- amorphous In-Zn oxide (In:Zn = 5:1), In atom (bonded to 6 O at 2.05 to 2.62 Å), defect-free, quenched sample 4: r2SCAN with semicore states (remark: such values missed their lab check, which had only other elements; a learned potential made the glass) ¹¹⁵In C_Q 322 MHz
- amorphous 3:2:1 indium-gallium-zinc oxide, In atom (bonded to 6 O at 2.04 to 2.39 Å), defect-free, melt-quenched sample 5: r2SCAN with semicore states (remark: such values missed their lab check, which had only other elements; a learned potential made the glass) ¹¹⁵In C_Q -280 MHz
- amorphous 1:4:1 indium-gallium-zinc oxide, In atom (bonded to 6 O; 3.10 Å from the defect) at interstitial H (charge -1; as a hydroxyl; nearest metals Ga at 2.3 Å, Ga at 2.5 Å, Ga at 2.5 Å, Ga at 2.6 Å and Ga at 2.7 Å): HSE06 on r2SCAN geometries (remark: such values missed their lab check, which had only other elements; a learned potential made the glass; it may ionize in a larger cell; metals trap two of the electrons, and in HSE06 such forms are almost never as stable as charge +1) ¹¹⁵In C_Q -90 MHz
- amorphous In2O3, In atom (bonded to 5 O at 2.07 to 2.24 Å), defect-free, quenched sample 5: LAK on r2SCAN geometries (remark: such values missed their lab check, which had only other elements; a learned potential made the glass) ¹¹⁵In C_Q -220 MHz
- amorphous In-Zn oxide (In:Zn = 1:1), In atom (bonded to 6 O at 2.11 to 2.31 Å) (the lower in coupling of 2 such), defect-free, quenched sample 5: LAK on r2SCAN geometries (remark: such values missed their lab check, which had only other elements; a learned potential made the glass; the sign means little, as η is near 1) ¹¹⁵In C_Q -99 MHz
- amorphous 3:1:1 indium-gallium-zinc oxide, In atom (bonded to 6 O at 2.06 to 2.32 Å), defect-free, melt-quenched sample 6: r2SCAN with semicore states (remark: such values missed their lab check, which had only other elements; a learned potential made the glass) ¹¹⁵In C_Q -323 MHz
- low-density amorphous InGaZnO4 (5.24 g/cm³), In atom (bonded to 4 O and 1 H; to 5 O without the defect; 1.90 Å from the defect) at an O vacancy with one H 2.3 Å away (charge +1; as H on metal; the missing O was bonded to 1 In, 1 Ga and 1 Zn; the metals nearest to the vacant site are In at 2.1 Å, Zn at 2.4 Å, Ga at 3.3 Å, In at 3.5 Å and Zn at 3.7 Å): HSE06 on r2SCAN geometries (remark: such values missed their lab check, which had only other elements; a learned potential made the glass; includes a lasting rearrangement of the glass; the sign means little, as η is near 1) ¹¹⁵In C_Q -213 MHz
- amorphous In-Ga-O with In:Ga = 2:1, In atom (bonded to 5 O; to 6 O without the defect; 3.33 Å from the defect) at an O vacancy (charge +2; the missing O was bonded to 3 In; nearest metals In at 1.8 Å, In at 2.1 Å, In at 2.5 Å, In at 3.3 Å and Ga at 3.3 Å): HSE06 on r2SCAN geometries (remark: such values missed their lab check, which had only other elements; a learned potential made the glass; includes a lasting rearrangement of the glass) ¹¹⁵In C_Q -187 MHz
- amorphous In-Zn-O with In:Zn = 1:3, In atom (bonded to 5 O and 1 H; to 6 O without the defect; 2.34 Å from the defect) at an O vacancy holding one H (charge +1; as H on metal; the missing O was bonded to 1 In and 3 Zn; nearest metals Zn at 1.8 Å, Zn at 2.0 Å, In at 2.4 Å, Zn at 2.5 Å and Zn at 3.0 Å): LAK on r2SCAN geometries (remark: such values missed their lab check, which had only other elements; a learned potential made the glass) ¹¹⁵In C_Q 182 MHz
- amorphous In-Ga-O with In:Ga = 3:1, In atom (bonded to 5 O; 2.03 Å from the defect) at an O vacancy (charge +2; the missing O was bonded to 3 In and 1 Ga; nearest metals In at 2.0 Å, In at 2.0 Å, Ga at 2.2 Å, In at 2.6 Å and Ga at 3.7 Å): LAK on r2SCAN geometries (remark: such values missed their lab check, which had only other elements; a learned potential made the glass) ¹¹⁵In C_Q -169 MHz
- amorphous In-Zn oxide (In:Zn = 2:1), In atom (bonded to 6 O; 2.71 Å from the defect) at two interstitial H from a split H2 (charge 0; as one H on metal and a hydroxyl; the metals nearest to either H are Zn at 1.6 Å, Zn at 2.4 Å, In at 2.5 Å, Zn at 2.6 Å and In at 2.7 Å): HSE06 on r2SCAN geometries (remark: such values missed their lab check, which had only other elements; a learned potential made the glass) ¹¹⁵In C_Q -214 MHz
- amorphous 2:1:1 indium-gallium-zinc oxide, In atom (bonded to 6 O; 3.85 Å from the defect) (the higher in coupling of 2 such) at an O vacancy holding two H (charge 0; as two H on metals; the missing O was bonded to 3 In; nearest metals In at 1.9 Å, In at 2.1 Å, In at 2.3 Å, In at 3.1 Å and Ga at 3.4 Å): HSE06 on r2SCAN geometries (remark: such values missed their lab check, which had only other elements; a learned potential made the glass) ¹¹⁵In C_Q 269 MHz
- amorphous In-Ga-Zn oxide (In:Ga:Zn = 5:1:3), In atom (with a share of the trapped electrons; neighbours O at 2.16, 2.17 and 2.57 Å; H at 1.74 Å; nearest metal In at 2.76 Å; 1.53 Å from the defect) at an O vacancy with one H 2.4 Å away (charge -1; as H on metal; the missing O was bonded to 2 In, 1 Ga and 1 Zn; the metals nearest to the vacant site are In at 1.5 Å, In at 1.8 Å, Zn at 2.6 Å, Ga at 2.9 Å and Zn at 3.7 Å): HSE06 on r2SCAN geometries (remark: such values missed their lab check, which had only other elements; a learned potential made the glass; it may ionize in a larger cell; metals trap two of the electrons, and in HSE06 such forms are almost never as stable as charge +1) ¹¹⁵In C_Q -400 MHz, quadrupolar asymmetry parameter η_Q 0.60
- amorphous In-Ga-Zn oxide (In:Ga:Zn = 4:1:1), In atom (bonded to 6 O at 2.11 to 2.33 Å), defect-free, quenched sample 5: r2SCAN with semicore states (remark: such values missed their lab check, which had only other elements; a learned potential made the glass; the sign means little, as η is near 1) ¹¹⁵In C_Q -99 MHz
- amorphous 1:1:2 indium-gallium-zinc oxide, In atom (bonded to 5 O; to 6 O without the defect; 2.06 Å from the defect) at an O vacancy (charge 0; the missing O was bonded to 1 In and 2 Zn; nearest metals Zn at 1.6 Å, Zn at 1.6 Å, In at 2.1 Å, Zn at 2.8 Å and In at 3.0 Å): LAK on r2SCAN geometries (remark: such values missed their lab check, which had only other elements; a learned potential made the glass) ¹¹⁵In C_Q -120 MHz
- amorphous 5:1:6 indium-gallium-zinc oxide, In atom (bonded to 6 O; 3.70 Å from the defect) at an O vacancy (charge 0; the missing O was bonded to 1 In, 1 Ga and 2 Zn; nearest metals Ga at 1.4 Å, Zn at 1.6 Å, Zn at 1.7 Å, In at 2.7 Å and Zn at 3.3 Å): HSE06 on r2SCAN geometries (remark: such values missed their lab check, which had only other elements; a learned potential made the glass) ¹¹⁵In C_Q 264 MHz